We ran DFT-PBEsol on a neutral Ag vacancy in YAu4Ag (F-43m) (24-atom cell) and found that its average outward displacement of the defect's nearest neighbors is 0.000 Å and its maximum host-atom displacement is 0.008 Å.